DFT results

crystal & symmetry & system & measured & method & result \\
\hline
monoclinic sodium metaantimonite & No. 15 & - & - & r2SCAN+rVV10 with independent particles and HSE06's gap, at long wavelengths & IPA birefringence Δn(0) in the static limit 0.193; static refractive index in the independent-particle approximation 2.08 \\
orthorhombic argentic oxide & No. 66 & - & Ag2O2 (P21/c): formation enthalpy -5.8 kcal/mol (298 K) & DFT (r2SCAN) & ΔEf -0.1 eV atom⁻¹ \\
tetragonal LiPbBiF8 & No. 82 & - & - & DFT (r2SCAN) & mean atomic volume 14 Å³ per atom \\
NiSnTe & F-43m & wavelength: 633, thickness: 10 & - & PBEsol, from the optical spectrum & free-carrier plasma energy 2.05 eV \\